Computed values

compound & functional & remark & adsorption Gibbs free energy ΔG_ads(T, p) at T = 200 °C and p = 10 Pa, harmonic approximation [eV] & adsorption Gibbs free energy ΔG_ads(T, p) at T = 300 °C and p = 10 Pa, harmonic approximation [eV] & adsorption Gibbs free energy ΔG_ads(T, p) at T = 400 °C and p = 10 Pa, harmonic approximation [eV] \\
\hline
MoF5 adsorbed on the Si-terminated Mo5Si3(110) surface & rev-vdW-DF2 & this method missed its lab check on binding energies; some starts fell apart, so it may be short-lived & -1.09 & -0.78 & -0.48 \\